- hexagonal TiSiC2(10-10) (P6_3mc), 8.3 Å thin film: DFT (PBE) conduction band minimum below the vacuum level 2.88 eV
- zinc-blende GaAs (F-43m), (110) surface, 4.1 Å film: DFT (r2SCAN) (remark: doubtful: it includes the strain energy of another functional's geometry) specific surface energy 0.57 J/m^2; vs experiment: surface energy 0.76 J/m² ((110) face, fracture surface energy)
- monoclinic TiHfS2Se2 (P2/m), 2D sheet, number of layers: 3: DFT (PBE) (remark: doubtful) N(E) within ~0.2 eV of E_F 0.114 states/eV per atom
- orthorhombic ordered GaP0.8Sb0.2(100) (Imm2), 8.0 Å thin film: DFT (PBEsol) conduction band minimum below the vacuum level 4.08 eV
- NbTiO4 (I-4m2), (100) surface, 3.9 Å film: DFT (PBEsol) N(E) within ~0.2 eV of E_F 0.380 states/eV per atom
- trigonal Zn2CdSeTe2(11-20) (P3m1), 4.3 Å thin film: DFT (PBEsol) theoretical bandgap 2.27 eV
- trigonal ZrSSe (P3m1), 2D sheet, number of layers: 3: HSE06@PBE (remark: doubtful: the k-mesh, or the interpolation on it, may be too coarse) theoretical smallest valence-to-conduction band gap at the same k-point 2.188 eV
- monoclinic GaAl3Ag4Se4Te4 (C2): PET-OMat-S+D3(BJ) (machine-learned potential) compression modulus 50 GPa
- trigonal WMo2O9 (P-3m1): MACE-MPA-0 (machine-learned potential) compression modulus 195 GPa
- CuAu-ordered In0.5Ga0.5Sb, neutral V_In, 32-atom supercell: DFT-LDA (remark: doubtful) total spin moment per cell 0.000 μB, highest spin magnetic moment among all atomic sites 0.000 μB
- rhombohedral HfSiC2(11-20) (R3m), 4.9 Å thin film: DFT (PBEsol) avg. NN distance r_NN 1.926 Å, slab thickness d between the centres of the outermost atoms 3.548 Å, separation of the closest pair of atoms 1.813 Å
- marcasite FeTe2(010), 15.4 Å thin film: DFT (PBEsol) N(E) within ~0.2 eV of E_F 0.620 states/eV per atom, spin polarisation in the vicinity of the Fermi level -44.32 %, highest spin magnetic moment among all atomic sites 1.463 μB
- Si3CGe2 (P3m1), (11-20) surface, 7.3 Å film: DFT (PBEsol) avg. NN distance r_NN 2.142 Å, slab thickness d between the centres of the outermost atoms 6.832 Å, separation of the closest pair of atoms 1.823 Å
- cubic K2S (Fm-3m): TPSS theoretical width of the largest electronic gap close to E_F 2.859 eV, theoretical HOMO-LUMO energy gap ΔE_HL 2.859 eV
- monoclinic ordered Hf0.8Zr0.2Se2 (C2/m), 2D sheet, number of layers: 2: r²SCAN+D3(BJ) avg. NN distance r_NN 2.665 Å, thickness t measured between outermost atomic centres 9.340 Å, average layer spacing d_avg 6.220 Å
- trigonal Sn2GeSeTe2(11-20) (P3m1), 6.4 Å thin film: DFT (r2SCAN) valence band maximum below the vacuum level 4.87 eV
- trigonal Ti2HfN3 (P-3m1), C_N (next to 6 Ti), 1/12 substitution: r²SCAN+rVV10+SOC N(E) within ~0.4 eV of E_F 0.338 states/eV per atom
- rhombohedral perovskite AlLaO3, Cd_Al, 1/8 substitution: DFT (PBEsol) lattice parameter a 5.443 Å, unit-cell parameter c 13.18 Å, mean dopant–neighbour distance over the 6 closest atoms 2.135 Å, per-atom volume change ΔV/V_0 4.456 %
- trigonal Ta2ZrC3 (P-3m1): DFT (PBE) lattice parameter a 3.213 Å, unit-cell parameter c 7.881 Å
- monoclinic Y2Cl3 (C2/m): DFT (PBE) cell volume per atom 27.5 Å³ per atom
- Ba2SrTi3O9 (P-3m1): SevenNet-0 (machine-learned potential) Hill-averaged shear modulus G_H 97.84 GPa, aggregate Young's modulus Y (VRH) 244.2 GPa, maximum phonon frequency at Γ (simulation cell) 730.8 cm⁻¹, ν_VRH 0.248, isotropic aggregate V_P 7.223 km/s, polycrystalline transverse sound velocity 4.181 km/s
- monoclinic Zr3S4Se2 (C2/m), 2D sheet, 1 monolayer: PBE+D3(BJ) hole effective mass (harmonic mean over directions) 0.216 mₑ
- cubic RuGe (Pm-3m), Pt_Ru, 1/16 substitution: DFT (r2SCAN) lattice parameter a 3.021 Å, mean dopant–neighbour distance over the 8 closest atoms 2.678 Å, per-atom volume change ΔV/V_0 0.911 %
- hexagonal CaKCO3F(11-20) (P-6m2), 10.3 Å thin film: vdW-DF2 valence band maximum below the vacuum level 5.89 eV